With HSE06 ΔSCF on r²SCAN+rVV10 geometries, we obtain for a Cl atom (in Cl3Nb; bonded to Nb; accepting an H bond from O; Cl-Nb 2.34 Å; one of 2 alike) of the adsorbed product of the step O-H* + O-NbCl4* → (O)2NbCl3* + HCl (earlier: NbCl5 binds at O-H and loses Cl as HCl) on amorphous SiO2 surface with OH at an areal density of 4.1 nm⁻² (at a coverage of 0.69/nm²) (remark: its lab check passed, but had no case like this; one small patch, and a learned potential made the glass; the surface is metastable, as it has a lower form; the product may have lower forms) an E_B(Cl 2p3/2) (adsorbate-free surface E_vac = 0, calibrated to one experimental line) of 205.38 eV.

Calculations on a Cl atom (bonded to Ti of the surface; one of 3 alike) of reacted GaCl3 (split into Ga (on Si) and 3 × Cl (on Ti)) on pristine C54 TiSi2(001) (at a coverage of 0.64/nm²) with r²SCAN ΔSCF on r²SCAN+rVV10 geometries (remark: its lab check passed, but had no case like this; the thin slab distorts; the surface is metastable, as it has a lower form; other products may be lower) yield a BE(Cl 2p3/2) relative to the Fermi edge with single-line experimental calibration of 198.31 eV.

Calculations on a Cl atom (bonded to 3 Ta of the surface) of reacted MoO2Cl2 (split into ClMo (on Ta), 2 × O (on Ta) and Cl (on Ta)) on bare θ-TaN(0001), ending in Ta (at a coverage of 1.12/nm²) with r²SCAN ΔSCF on r²SCAN+rVV10 geometries (remark: its lab check passed, but had no case like this; the surface is metastable, as it has a lower form; other products may be lower) yield a BE(Cl 2p3/2) relative to the Fermi edge with single-line experimental calibration of 200.07 eV.

With r²SCAN ΔSCF on r²SCAN+rVV10 geometries, we obtain for a Cl atom (bonded to Mo, and to Ti of the surface) of intact adsorbed MoO2Cl2 on hydroxylated anatase TiO2(001), with 4.7 terminal OH per nm² (coverage 0.78 per nm²) (remark: its lab check passed, but had no case like this; the real surface's full reconstruction is left out) an E_B(Cl 2p3/2) (adsorbate-free surface E_vac = 0, calibrated to one experimental line) of 204.65 eV.

Calculations on a Cl atom (in Cl4W; bonded to W; one of 2 alike) of reacted WCl5 (split into Cl4W (on Mo and O) and Cl (on Mo)) on Mo(110) surface with a 1/2 ML (2×1) oxygen overlayer in threefold sites (at a coverage of 0.89/nm²) with RPBE ΔSCF on r²SCAN+rVV10 geometries (remark: its lab check passed, but had no case like this; other products may be lower) yield a BE(Cl 2p3/2) relative to the Fermi edge with single-line experimental calibration of 198.16 eV.

Calculations on a Cl atom (bonded to W, and to Ir of the surface; Cl-W 2.78 Å, Cl-surface Ir 2.38 Å) of intact adsorbed WOCl4 on clean Ir(111) (at a coverage of 0.98/nm²) with r²SCAN ΔSCF on r²SCAN+rVV10 geometries (remark: its lab check passed, but had no case like this; partly dissociated, with a bond stretched by over 18%; at best metastable, as a reacted form is lower) yield a BE(Cl 2p3/2) relative to the Fermi edge with single-line experimental calibration of 197.68 eV.

With r²SCAN ΔSCF on r²SCAN+rVV10 geometries, we obtain for a Cl atom (bonded to 2 Cu of the surface) of the adsorbed product of the step SiH2Cl2 → SiH2Cl* + Cl* on clean Cu(110) (at a coverage of 0.93/nm²) (remark: its lab check passed, but had no case like this; the product may have lower forms) a BE(Cl 2p3/2) relative to the Fermi edge with single-line experimental calibration of 198.03 eV.

With PBEsol ΔSCF on r²SCAN+rVV10 geometries, we obtain for a Cl atom (bonded to 3 Co of the surface; one of 2 alike) of reacted WCl6 (split into Cl4W (on Co) and 2 × Cl (on Co)) on clean Co(0001) (at a coverage of 1.19/nm²) (remark: its lab check passed, but had no case like this; other products may be lower) a BE(Cl 2p3/2) relative to the Fermi edge with single-line experimental calibration of 198.67 eV.

Calculations on a Cl atom (in Cl4Si2; bonded to Si, and to Ga of the surface; one of 2 alike) of reacted Si2Cl6 (split into Cl4Si2 (on Ga and N) and 2 × Cl (on Ga)) on bare GaN(10-10) surface (at a coverage of 1.01/nm²) with PBEsol ΔSCF on r²SCAN+rVV10 geometries (remark: its lab check passed, but had no case like this; other products may be lower) yield an E_B(Cl 2p3/2) (adsorbate-free surface E_vac = 0, calibrated to one experimental line) of 205.26 eV.

With PBEsol ΔSCF on HSE06 geometries, we obtain for an added Cl atom (bonded to 1 C at 1.77 Å; 0.8 Å into the amorphous SiO2 from the interface at the C face (000-1) of 4H-SiC) at a C dangling bond (backed by three Si) with added Cl (charge 0; 0.1 Å into the 4H-SiC from the interface at the C face (000-1) of 4H-SiC) in a stack of SiO2 on the polar faces of 4H-SiC (remark: atoms' shifts narrowly missed their lab check; one small model of the interface) a Cl 2p3/2 CEBE (zero at E_V of 4H-SiC, scale calibrated to one measured line) of 198.66 eV.

With r²SCAN ΔSCF on r²SCAN+rVV10 geometries, we obtain for a Cl atom (bonded to Sn; one of 2 alike) of intact adsorbed SnCl4 on hydroxylated (-111) face of monoclinic-phase HfO2 bearing 2.3 terminal and 2.3 bridging OH groups per square nanometer (at a coverage of 0.76/nm²) (remark: its lab check passed, but had no case like this; a bond of the surface opens) an E_B(Cl 2p3/2) (adsorbate-free surface E_vac = 0, calibrated to one experimental line) of 203.92 eV.

Calculations on a Cl atom (bonded to In, and to Ti of the surface; one of 3 alike) of intact adsorbed InCl3 on bare TiN(100) surface (at a coverage of 0.86/nm²) with PBEsol ΔSCF on r²SCAN+rVV10 geometries (remark: its lab check passed, but had no case like this; partly dissociated, with a bond stretched by over 18%) yield a BE(Cl 2p3/2) relative to the Fermi edge with single-line experimental calibration of 198.43 eV.

Calculations on a Cl atom (bonded to Sn; accepting 2 H bonds from O; one of 2 alike) of intact adsorbed SnCl2 on (0001)-oriented α-Al2O3 with its surface hydroxylated to 15.3 bridging OH per nm² (at a coverage of 0.73/nm²) with r²SCAN ΔSCF on r²SCAN+rVV10 geometries (remark: its lab check passed, but had no case like this) yield an E_B(Cl 2p3/2) (adsorbate-free surface E_vac = 0, calibrated to one experimental line) of 202.18 eV.

With r²SCAN ΔSCF on r²SCAN+rVV10 geometries, we obtain for a Cl atom (bonded to Ga, and to Ru of the surface) of intact adsorbed GaCl3 on (2×2)-O_hcp/Ru(0001) at θ_O = 0.25 (at a coverage of 0.99/nm²) (remark: its lab check passed, but had no case like this; at best metastable, as a reacted form is lower) a BE(Cl 2p3/2) relative to the Fermi edge with single-line experimental calibration of 198.78 eV.

With r²SCAN ΔSCF on r²SCAN+rVV10 geometries, we obtain for a Cl atom (bonded to 3 Pt of the surface) of the adsorbed product of the step AlCl3 → AlCl2* + Cl* on bare Pt(111) (coverage 0.94 per nm²) (remark: its lab check passed, but had no case like this; the program warned about the relaxation's electronic state; the product may have lower forms) a BE(Cl 2p3/2) relative to the Fermi edge with single-line experimental calibration of 198.44 eV.

With HSE06 ΔSCF on r²SCAN+rVV10 geometries, we obtain for a Cl atom (bonded to Si; Cl-Si 2.09 Å; one of 2 alike) of intact adsorbed Si2Cl6 on clean (0001) surface of β-Si3N4 (at a coverage of 0.67/nm²) (remark: its lab check passed, but had no case like this; the surface is metastable, as it has a lower form; partly dissociated, with a bond stretched by over 18%; at best metastable, as a reacted form is lower) an E_B(Cl 2p3/2) (adsorbate-free surface E_vac = 0, calibrated to one experimental line) of 204.74 eV.

With HSE06 ΔSCF on r²SCAN+rVV10 geometries, we obtain for a Cl atom (bonded to Ga of the surface) of reacted SiH2Cl2 (split into SiH2 (on O) and 2 × Cl (on Ga)) on clean (010) surface of β-Ga2O3 (at a coverage of 0.73/nm²) (remark: its lab check passed, but had no case like this; the surface is metastable, as it has a lower form; other products may be lower) an E_B(Cl 2p3/2) (adsorbate-free surface E_vac = 0, calibrated to one experimental line) of 204.47 eV.

With PBEsol ΔSCF on r²SCAN+rVV10 geometries, we obtain for a Cl atom (bonded to 3 Rh of the surface; one of 2 alike) of reacted WOCl4 (split into Cl2OW (on Rh) and 2 × Cl (on Rh)) on clean Rh(111) (at a coverage of 1.01/nm²) (remark: its lab check passed, but had no case like this; other products may be lower) a BE(Cl 2p3/2) relative to the Fermi edge with single-line experimental calibration of 198.71 eV.

With HSE06 ΔSCF on r²SCAN+rVV10 geometries, we obtain for a Cl atom (bonded to 2 In of the surface) of reacted TaCl5 (split into Cl4Ta (on In and O) and Cl (on In)) on clean (111) facet of bixbyite-structured In2O3 (at a coverage of 0.56/nm²) (remark: its lab check passed, but had no case like this; other products may be lower) an E_B(Cl 2p3/2) (adsorbate-free surface E_vac = 0, calibrated to one experimental line) of 203.37 eV.

Calculations on a surface Cl atom (bonded to Ta of the adsorbate; 2.2 Å above the adsorbate-free surface's top heavy atom) beside reacted TaF5 (turned into ClF5Ta (with Cl from the slab, on Si)) on Si(100)-(2×1) with two Cl atoms per dimer, one at each end (at a coverage of 0.85/nm²) with r²SCAN ΔSCF on r²SCAN+rVV10 geometries (remark: its lab check passed, but had no case like this; other products may be lower) yield an E_B(Cl 2p3/2) (adsorbate-free surface E_vac = 0, calibrated to one experimental line) of 204.50 eV.

Calculations on a Cl atom (bonded to W) of intact adsorbed WCl6 on bare NiAl(110) (coverage 1.08 per nm²) with RPBE ΔSCF on r²SCAN+rVV10 geometries (remark: its lab check passed, but had no case like this; partly dissociated, with a bond stretched by over 18%; may be in another magnetic state; at best metastable, as a reacted form is lower; a charge-transfer final state, so the main line may lie higher) yield a BE(Cl 2p3/2) relative to the Fermi edge with single-line experimental calibration of 197.57 eV.

With r²SCAN ΔSCF on r²SCAN+rVV10 geometries, we obtain for a Cl atom (in Cl3Ti; bonded to Ti, and to W of the surface) of the adsorbed product of the step TiCl4 → TiCl3* + Cl* on W(110) surface with a 1/2 ML (2×1) oxygen overlayer in threefold sites (at a coverage of 0.88/nm²) (remark: its lab check passed, but had no case like this; the product may have lower forms) a BE(Cl 2p3/2) relative to the Fermi edge with single-line experimental calibration of 198.94 eV.

With r²SCAN ΔSCF on r²SCAN+rVV10 geometries, we obtain for a Cl atom (bonded to Mo, and to Zr of the surface; Cl-Mo 2.59 Å, Cl-surface Zr 2.68 Å) of intact adsorbed MoOCl4 on clean m-ZrO2(-111) (at a coverage of 0.75/nm²) (remark: its lab check passed, but had no case like this; partly dissociated, with a bond stretched by over 18%) an E_B(Cl 2p3/2) (adsorbate-free surface E_vac = 0, calibrated to one experimental line) of 203.57 eV.

Calculations on a Cl atom (bonded to Ge of the surface) of reacted SiH3Cl (split into SiH3 (on Ge) and Cl (on Ge)) on bare Ge(100) p(2×2) surface with tilted dimers (at a coverage of 0.78/nm²) with PBEsol ΔSCF on r²SCAN+rVV10 geometries (remark: its lab check passed, but had no case like this; other products may be lower) yield an E_B(Cl 2p3/2) (adsorbate-free surface E_vac = 0, calibrated to one experimental line) of 203.08 eV.